At the r²SCAN+rVV10 level, P-31m Ta2N(10-10) on Fd-3m C(110) shows a minimum interfacial distance of 2.05 Å.